Calculated properties

We ran HSE on SrGaGeH(01-11) (P3m1, no. 156) (top layer H, then Ge, from the bulk band edges) and found that its IP is 4.21 eV.
When ZnCoPdO₄(101) (Imma, no. 74) (top layer Co, then Zn, from the bulk band edges) is calculated with HSE, the IP is 3.69 eV.
When the (112) surface of scheelite LuNbO4 (I41/a) (ending in O over 2 O, from the bulk band edges) is calculated with HSE, the IP is 8.56 eV.
We ran r²SCAN+rVV10 on Ba₂VS₄(10-1) (P2₁/m, no. 11) (top layer Ba, then S, from the bulk band edges) and found that its IP is 2.98 eV.
We ran r²SCAN+rVV10 on Ba₂Sb₃(010) (P2₁/c, no. 14) (top layer Sb, then Sb (out of BaSb), Ba (out of BaSb) and Sb, from the bulk band edges) and found that its IP is 3.66 eV.
When the (001) surface of BaTeO3 (P21/m) (ending in O over Te, from the bulk band edges) is calculated with r²SCAN, the IP is 5.32 eV.
We ran r²SCAN on NiV₄S₈(31-2) (C2/m, no. 12) (top layer S, then S and V, from the bulk band edges) and found that its IP is 5.58 eV.
We ran r²SCAN+U on V₃MoO₆(10-11) (R3, no. 146) (top layer O, then V, O and V, from the bulk band edges) and found that its IP is 4.87 eV.
When the (112) surface of orthorhombic CrVO4 (Cmcm) (ending in 2 O over O, from the bulk band edges) is calculated with HSE, the IP is 8.42 eV.
We ran HSE on the (112) surface of K2Na(NH2)3 (P42/m) (ending in 2 H (out of NH4) over half a plane of K, NH2 (out of NH4) and N, from the bulk band edges) and found that its IP is 4.39 eV.
When half-Heusler ZrPtSn(100) (top layer a half-occupied layer of Pt, then ZrSn, from the bulk band edges) is calculated with r²SCAN, the IP is 4.69 eV.
When SrLa₂RhO₆(10-1) (P2₁/c, no. 14) (top layer O, then O, O and La, from the bulk band edges) is calculated with r²SCAN, the IP is 3.80 eV.
When BiMgO₃(001) (P2₁/c, no. 14) (top layer MgO, then MgO, from the bulk band edges) is calculated with HSE, the IP is 6.61 eV.
When the (010) surface of γ-TeO2 (P212121) (ending in Te over O, from the bulk band edges) is calculated with HSE, the IP is 6.40 eV.
We ran r²SCAN+U on Rb₂Mn(SO₄)₂·6H₂O(001) (P2₁/c, no. 14) (top layer H (out of OH₂), then a half-occupied layer of H, OH (out of OH₂) and 2 O, from the bulk band edges) and found that its IP is 5.43 eV.
We ran HSE on SnB₂S₄(100) (P2₁/c, no. 14) (top layer S, then Sn, from the bulk band edges) and found that its IP is 6.06 eV.
We ran HSE on ordered Mg₀.₂₅Zn₀.₇₅Se(110) (I-42m, no. 121) (top layer MgZnSe₂, then Zn₂Se₂, from the bulk band edges) and found that its IP is 6.33 eV.
We ran HSE on the (11-20) surface of La3ZnAlS7 (P63) (ending in La over S, from the bulk band edges) and found that its IP is 4.82 eV.
When Ta₂O₅(100) (Pmmn, no. 59) (top layer Ta₂O₅, then Ta₂O₅, from the bulk band edges) is calculated with HSE, the IP is 7.68 eV.
We ran r²SCAN on Ba₄ErRu₃O₁₂(010) (Cm, no. 8) (top layer a half-occupied layer of O, then a half-occupied layer of O and Ba₄ErRu₃O₄, from the bulk band edges) (remark: 4f levels left out) and found that its IP is 4.84 eV.
We ran HSE on ordered ZnTe₀.₂Se₀.₈(001) (I-4m2, no. 119) (top layer a half-occupied layer of Zn, then Se, Zn, Se, Zn, Se, Zn and Te, from the bulk band edges) and found that its IP is 5.65 eV.
When the (101) surface of chalcopyrite BeSnAs2 (I-42d) (ending in As over Sn, from the bulk band edges) is calculated with HSE, the IP is 4.80 eV.
We ran HSE on ZrNbO₄(010) (C2/m, no. 12) (top layer ZrNbO₄, then ZrNbO₄, from the bulk band edges) and found that its IP is 4.51 eV.
We ran r²SCAN on KClO₃(100) (Pnma, no. 62) (top layer 2 O, then K, from the bulk band edges) and found that its IP is 6.80 eV.